Compound  Space group  Case  Theory  Remark  Result
hydroxylated monoclinic ZrO2(-111) surface bearing 4.5 bridging OH per nm²  -  reaction O-H* + HfCp(NMe2)3 → O-Hf(C5H5)(NMe2)2* + HNMe2 (first ligand exchange), 1.33 nm² surface cell  r²SCAN+rVV10  -  final length of the Hf-O bond formed in the reaction 1.95 Å
decomposition of CH2* to CH* and H* on the Sc/Si-terminated (010) surface of ScSi indexed with c < a < b  -  -  harmonic transition-state theory on optB88-vdW//rev-vdW-DF2  the same calculation in rev-vdW-DF2 missed its lab check on barriers  log10 kf(200 °C) in s⁻¹ 4.3; log10 kf(300 °C) in s⁻¹ 5.8; log10 kf(400 °C) in s⁻¹ 6.9; log10 of the backward rate constant in site⁻¹ s⁻¹ at 300 °C and unit coverages 3.1
CH3CH2OH* on Rh(111) bearing 2.5 pre-adsorbed N,N′-dimethylacetamidinate (Me-amd) ligands per nm²  -  1.57 nm² cell, Me-amd: N,N'-dimethylacetamidinate  rev-vdW-DF2  -  net Bader charge of the adsorbate -0.09 e; adsorbate-induced work function change 0.18 eV; top harmonic vibrational frequency of the adsorbed species 3265 1/cm
near-interfacial In DB backed by one O and two As in the Al2O3/InAs(001) heterostructure (In-terminated substrate)  -  0.7 Å into the InAs from interface 2, the lower cation-terminated (001) face of InAs against Al2O3, total charge 0, reaction: among the atoms of In• + HF, a step that breaks In-As and F-H and forms In-O, In-H and Al-F  HSE06  one path at one site in one model; a more direct path may be much lower; not checked against measurements  energy barrier from the initial state to the transition state 0.19 eV
oxygen vacancy near the Al2O3/GaN(0001) interface  -  1.1 Å into the amorphous Al2O3 from interface 1, the Ga face, (0001), of GaN against Al2O3, total charge +2, reaction: H in the O vacancy + H on a nearby anion → the vacancy + H2  HSE06 + transition-state theory with a kT/h prefactor  one path at one site in one model; not checked against measurements  log10(k_forward [s⁻¹]), ZPE included, at 125 °C 6.2; log10(k_forward [s⁻¹]), ZPE included, at 400 °C 9.2; base-10 logarithm of the reverse rate constant (s⁻¹) including zero-point energy at 125 °C 7.8; base-10 logarithm of the reverse rate constant (s⁻¹) including zero-point energy at 400 °C 10.1
amorphous HfO2 with 6.7 F atoms/nm²  -  surface Hf atom (bonded to 2 O and 5 F; 1.9 Å below the adsorbate-free surface's top heavy atom) beside intact adsorbed HfCl4, surface coverage 0.84 nm⁻²  HSE06 ΔSCF on r²SCAN+rVV10 geometries  its lab check passed, but had no case like this; one small patch, and a learned potential made the glass; the surface is metastable, as it has a lower form; a bond of the surface opens; less sure for a transition metal in a compound  XPS chemical shift of Hf 4f7/2 from the substrate component 1.70 eV
amorphous oxide of In and Zn in the atomic ratio 1:5  -  Zn atom (bonded to 4 O at 1.99 to 2.04 Å), pristine structure from quench run 6  HSE06 on r²SCAN geometries  such values missed their lab check; a learned potential made the glass  QCC C_Q for Zn-67 -13.3 MHz
4H-CSi  #186  pair made of a vanadium substitutional on Si and a Mg substitutional on Si, 4H polytype, charge 0, spin 1/2, on the hexagonal site of Si and the quasi-cubic site of Si, about C1 symmetry, nucleus: Mg with 4 C at 2.06 to 2.16 Å, part of the defect, 2.16 Å from the atom with the most spin  HSE06  -  e²qQ/h for ²⁵Mg -12.8 MHz; asymmetry parameter η 0.72; Voronoi spin population of the atom 0.049 electrons; local s-channel spin population (PAW-sphere projection) -0.003 electrons; p-projected spin magnetization within the atom's PAW sphere 0.017 electrons; d-projected spin magnetization within the atom's PAW sphere 0.007 electrons
Ru(0001) surface with a (2×2) overlayer of O in hcp hollows at 0.25 ML coverage  -  band of the C-C stretch of CH bonded to two C and Ru (mixed with the bend of CH bonded to two C and Ru; the highest in wavenumber of 4 such; 2 modes per cell) at the reacting site after the step RuCp2 → Ru(C5H5)* + C5H5*, 1.0 nm² supercell  rev-vdW-DF2  another conformer than in r2SCAN+rVV10; the product may have lower forms  avg. bond length (stretching bonds) 1.435 Å
clean Si0.5Ge0.5(001)-2×1  -  band of the rock of SiH2 bonded to C and Si (mixed with the motion of the slab's own bonds; Si-Si stretch of SiH2 bonded to C and Si; one mode per cell) at the reacting site after the step SiH3CH3(g) → SiH2CH3* + H* (at the two atoms of one dimer (bare Si and bare Si)), 2.5 nm² cell  r²SCAN+rVV10  not checked against measurements; the product may have lower forms  absolute IR intensity A per cell (E-field perpendicular to the surface) 0.2 km/mol
single Fe atom adsorbed on W(110)  -  -  transition-state theory on r²SCAN+rVV10  this method missed its lab check on barriers  single-path hopping rate in the most favorable direction at 25 °C 4900 s⁻¹; single-path hopping rate in the most favorable direction at 100 °C 250000 s⁻¹; single-path hopping rate in the most favorable direction at 250 °C 2.2e+07 s⁻¹; single-path hopping rate in the most favorable direction at 400 °C 2.7e+08 s⁻¹
AlN  #186  brittle cleavage along a (10-10) sheet of Mn solutes occupying Al lattice sites, WZ phase, Mn coverage of the plane 1.62 nm⁻² = 1 per 4 primitive surface cells, cell charge q = 0, interlayer distance at the cut 1.79 Å, both surfaces Al–N terminated  PBEsol on rescaled r²SCAN geometries  not checked against measurements  change in the work of rigid separation from the pure host value, per manganese atom -1.39 eV; maximum traction under rigid separation (estimated at the r2SCAN peak-traction opening) 39.7 GPa; relative change in cohesive strength vs. the pure crystal (estimated at the r2SCAN peak-stress separation) -5.7 %
amorphous oxide of In and Ga in the atomic ratio 1:2  -  In atom (bonded to 4 O; to 5 O without the defect; 2.73 Å from the defect) at an O vacancy holding two H (charge +2; as one H on metal and a hydroxyl; the missing O was bonded to 2 In and 1 Ga; nearest metals Ga at 1.9 Å, In at 2.7 Å, Ga at 3.0 Å, Ga at 3.2 Å and In at 3.4 Å)  r2SCAN  such values missed their lab check, which had only other elements; a learned potential made the glass  ¹¹⁵In NMR quadrupolar coupling parameter C_Q 285 MHz; electric field gradient asymmetry parameter 0.88
WSe2  -  recoiling Se atom, 2H polytype, bonded to 3 W, 150-atom cell at 0 K, at r2SCAN+rVV10's lattice, kicked along [-0.18 -0.82 1 0.12], 50° from pointing at a bonded neighbour, on a line that passes 0.8 Å from the W atom 4.1 Å ahead  r²SCAN molecular dynamics  not checked against measurements  stored energy of the relaxed damage for a recoil energy of 51.4 eV 6.88 eV
single Sb atom adsorbed on Mg(0001)  -  -  PBEsol  the same calculation in r2SCAN+rVV10 missed its lab check on barriers  Ea for hopping along the fast-diffusion direction 0.122 eV
reaction Cu(hfac)(cod)* → Cu(CF3C(O)CC(CF3)O)(cod)* + H* on Al-terminated θ-CuAl2(001) precovered with 3.8 CH3 per nm²  -  1.83 nm² cell, cod: 1,5-cyclooctadiene, hfac: hexafluoroacetylacetonate  rev-vdW-DF2  this method missed its lab check on clean surfaces' barriers; the surface itself rearranges; a bond is so stretched that an adsorbate may be little more than its pieces; an adsorbed state may be short-lived; it may split as it lands; the search may have missed a lower arrangement of the layer  ETS − EIS, with the adsorbed reactant as initial state 2.51 eV